WC run on Au (space group Fm-3m) finished: density of states within about 0.2 eV of the Fermi energy = 0.298 states/eV per atom, mean Fermi velocity ⟨vF⟩ = 13.02 10⁵ m/s
vdW-DF run on hexagonal MnTe (space group #194) (remark: doubtful) finished: density of states within about 0.2 eV of the Fermi energy = 0.173 states/eV per atom
AM05 run on WC-type MoN (space group P-6m2), +1% uniaxial strain along [1-100] finished: density of states within about 0.2 eV of the Fermi energy = 0.536 states/eV per atom, mean Fermi velocity ⟨vF⟩ = 6.333 10⁵ m/s
PBEsol run on Ni5AuSn2 (space group Amm2), on the lattice of Cu5AuSn2 finished: density of states within about 0.2 eV of the Fermi energy = 0.796 states/eV per atom